At the PBEsol+U+D3 level, LuLiO₂ (space group P6₃/mmc, hexagonal) shows a volume of 14.0 A^3/atom.
At the PET-MAD-S 1.6 (machine-learned potential) level, Cu₂ZnCdV₂O₈ (space group C2/m, monoclinic) shows a K_0 of 124 GPa.
According to GGA-PBEsol, InAl₃As₂Sb₂ (space group R3m, rhombohedral) (at p = 6 GPa) (remark: without LO-TO splitting) has a highest-frequency Γ mode without LO–TO splitting of 397 cm^-1.
According to SevenNet-l3i5+D3(BJ) (machine-learned potential), In₃Al₂As₅ (space group R3m, rhombohedral) (at p = 2 GPa) has a lowest Γ-point phonon frequency excluding acoustic modes (imaginary reported as negative) of 30.70 cm^-1.
At the PBEsol+U level, BeZnTe₂ (space group P4̄m2, tetragonal) (remark: doubtful: it includes the strain energy of another functional's geometry) shows a mixing enthalpy with respect to F4̄3m ZnTe and F4̄3m BeTe of 18.14 meV atom⁻¹.
At the WC level, ZnO (zinc(II) oxide) (space group P3m1, trigonal) (biaxially strained by +1.2% in the (0001) plane) shows a theoretical bandgap energy of 0.59 eV. In the lab, unstrained ZnO (P63mc) shows a band gap of 3.34 eV.
At the GGA-PBEsol level, PtCo4Pd (space group P2/m) shows a K_0 of 237 GPa.
According to HSE, In₂AlNAs₂ (space group P3m1, trigonal) has a Debye temperature from elastic constants of 294.2 K.
At the HISS+SOC level, BaZnOTe (space group P3m1, trigonal) shows a K_0 of 49 GPa.
At the GGA-PBEsol level, Ag₃CuAl₂ (space group Pm, monoclinic) shows a density of states within about 0.2 eV of the Fermi energy of 0.249 states/eV per atom, a direction-averaged Drude plasma frequency of 7.473 eV and a direction-averaged resistivity scaling figure of merit (ρ_0λ) of 10.44 10⁻¹⁶ Ω m².
According to r²SCAN, Heusler TiFe₂Sn (strained +5.4% in shear between [001] and [110]) has a lowest Γ-point phonon frequency excluding acoustic modes (imaginary reported as negative) of 227.9 cm^-1.
According to HSE, Au₂HgSiSSe₃ (space group Cm, monoclinic) (lattice fixed to that of Ag₂HgSiSSe₃) has a theoretical lowest direct band-gap energy E_dir of 1.302 eV.
According to DFT-LDA, NaBiSe₂ (space group R3̄m, rhombohedral) has a theoretical bandgap energy of 0.92 eV.
At the AFQMC level, PbB₂O₃F₂ (space group P31m, trigonal) shows a cohesion energy of 5.778 eV atom⁻¹.
According to GGA-PBEsol, Sr5In (space group R32) (remark: without LO-TO splitting) has a highest-frequency Γ mode without LO–TO splitting of 126 cm^-1.
According to r2SCAN+D3(BJ), Sc₂H₂FBr₃ (space group P3m1, trigonal) has a volume of 16.8 A^3/atom.
According to PET-MAD-S 1.6 (machine-learned potential), La2Rh3Zn (space group R-3m) has a G_Hill of 33.03 GPa, an E_Hill of 90.04 GPa, a stiffness matrix element C11 of 157.5 GPa, a stiffness matrix element C12 of 65.46 GPa, a stiffness matrix element C13 of 87.51 GPa and a stiffness matrix element C33 of 207.4 GPa.
According to rev-vdW-DF2, Lu₃GaN (space group Pm3̄m, cubic) (lattice fixed to that of Sc₃GaN) has a theoretical bandgap energy of 0.00 eV.
According to HSE, TiNbPd₂ (space group P4/mmm, tetragonal) has a theoretical bandgap energy of 0.00 eV.
At the GGA-PBEsol level, Si₅C (space group P3m1, trigonal) ((0001)-plane biaxial strain: +1.6%, cell clamped out of plane) shows a lowest Γ-point phonon frequency excluding acoustic modes (imaginary reported as negative) of 98.82 cm^-1.
According to r²SCAN, Cu₂CdSiSeTe₃ (space group Cm, monoclinic) has a lowest Γ-point phonon frequency excluding acoustic modes (imaginary reported as negative) of 44.96 cm^-1.
According to optB88-vdW, Mg₂Ge₃S₃Se₂ (space group R3̄m, rhombohedral) has a volume of 20.7 A^3/atom.
At the GGA-PBEsol level, RuGe (space group R3̄m, rhombohedral) (lattice fixed to that of PtGe) shows a ρλ figure of merit for basal-plane transport of 7.367 10⁻¹⁶ Ω m² and a ρλ along the c-axis of 8.028 10⁻¹⁶ Ω m².
At the DFT-LDA level, Ga3N2P (space group I-4m2) shows an enthalpy of formation of -0.48 eV atom⁻¹.
At the GGA-PBEsol level, Ga₂Al₄N₅P (space group P3m1, trigonal) (biaxially strained by +2.25% in the (112̄0) plane) shows a density of states within about 0.4 eV of the Fermi energy of 0.085 states/eV per atom, an E_strained − E_unstrained of 11.93 meV atom⁻¹ and an average in-plane normal stress (+ tensile, − compressive) of 6.826 GPa.
According to PET-MAD-S 1.6 (machine-learned potential), CsRbK₄Te₂H₂ (space group I4/mmm, tetragonal) has a Debye temperature from elastic constants of 178.0 K.
According to GGA-PBEsol, Mg₂AuZn₃ (space group R3̄m, rhombohedral) has a lowest Γ-point phonon frequency excluding acoustic modes (imaginary reported as negative) of 50.06 cm^-1.
According to DFT-LDA, MoNi3 (space group R-3m) (remark: doubtful: it includes the strain energy of another functional's geometry) has an enthalpy of formation of 0.15 eV atom⁻¹.
At the GGA-PBEsol level, Rb2LiYF6 (space group Fm-3m) (remark: without LO-TO splitting) shows a highest-frequency Γ mode without LO–TO splitting of 483 cm^-1.
According to HSE, PdAuNi₂Sn₈ (space group I4/mmm, tetragonal) has a K_0 of 88 GPa.
At the Stillinger-Weber (force field) level, Cd₂HgZnSe₄ (space group Cm, monoclinic) (biaxially strained by -1.6% in the (001) plane) (remark: without LO-TO splitting) shows a highest-frequency Γ mode without LO–TO splitting of 311 cm^-1.
According to GGA-PBEsol, ZrTaHf₂ (space group Fm3̄m, cubic) has a theoretical bandgap energy of 0.00 eV.